Simulation summary

Within optB88-vdW, Ag3Cu (space group I4/mmm, no. 139) is found to have a density of states within about 0.2 eV of the Fermi energy of 0.285 states/eV per atom and a ⟨vF⟩ of 12.63 10⁵ m/s.

Ag2AlLa (space group R-3m, no. 166) was studied in r2SCAN, where its density of states within about 0.2 eV of the Fermi energy equals 0.527 states/eV per atom, its ⟨vF⟩ equals 5.409 10⁵ m/s, its modulus of rigidity (Hill average) equals 24.29 GPa, its isotropic Young's modulus in the Voigt–Reuss–Hill (VRH) scheme equals 64.91 GPa, its c11 equals 124.1 GPa and its c12 equals 53.70 GPa.

Within PBEsol, NbIrP (space group P-62m) (on the lattice of ZrIrP) is found to have a density of states within about 0.2 eV of the Fermi energy of 0.674 states/eV per atom.

AgBaGa2Zn (space group I-4m2, no. 119) was studied in HSE06, where its density of states within about 0.2 eV of the Fermi energy equals 0.465 states/eV per atom, its modulus of rigidity (Hill average) equals 26.98 GPa, its isotropic Young's modulus in the Voigt–Reuss–Hill (VRH) scheme equals 68.54 GPa, its c11 equals 97.16 GPa, its c12 equals 11.59 GPa and its c13 equals 39.58 GPa.

Within r²SCAN+D3(BJ), HfSnTe6Zr (space group P312, no. 149) is found to have a density of states within about 0.2 eV of the Fermi energy of 0.478 states/eV per atom.

Au2Ga2Zn (space group P-3m1, no. 164) (same cell size and shape as Pt2ZnGa2) was studied in HSE06, where its density of states within about 0.2 eV of the Fermi energy equals 0.163 states/eV per atom.

Within rev-vdW-DF2, Ba3InO (space group Pm-3m, no. 221) (+3% biaxial strain parallel to (001)) is found to have a density of states within about 0.2 eV of the Fermi energy of 0.919 states/eV per atom.

GaMgY (space group P63mc, no. 186) (P = 4 GPa) was studied in r2SCAN, where its density of states within about 0.2 eV of the Fermi energy equals 0.317 states/eV per atom.

Within SOGGA, Ag3Au2In (space group P-6m2, no. 187) is found to have a density of states within about 0.2 eV of the Fermi energy of 0.265 states/eV per atom.

Within HISS, Au7Co (space group Fm-3m) (remark: not the ground state) is found to have a density of states within about 0.2 eV of the Fermi energy of 0.254 states/eV per atom, a spin polarisation near the Fermi level of 0.45 % and a largest local magnetic moment (spin contribution) of 2.041 μB.

Within r²SCAN+D3(BJ), TaW2C2 (space group Immm) is found to have a density of states within about 0.2 eV of the Fermi energy of 0.310 states/eV per atom.

La2Ru2Zn (space group Immm, no. 71) was studied in HSE06, where its density of states within about 0.2 eV of the Fermi energy equals 0.321 states/eV per atom.